With HISS, we obtain for a single O vacancy near where Al₂O₃ meets the As-terminated (001) face of GaAs (4.0 Å into the amorphous Al₂O₃ from interface 1, the upper (001) face of GaAs terminated in arsenic, at a site bonded to 3 aluminum atoms) (remark: one site in one model; a metastable level in HSE06; not converged with the cell's size; a lower structure may be missing; the same calculation in HSE06 missed its lab check) a transition level above valence band of GaAs (+2/+1) of 0.77 eV.
With r²SCAN, we obtain for V_As near the HfO₂/GaAs(110) interface (IF 1, upper (110) GaAs face against HfO₂, depth 5.0 Å in GaAs, NN: 4 Ga) (remark: one site in one model; the same calculation in HSE06 missed its lab check) a transition level above valence band of GaAs (+1/-1) of 0.53 eV.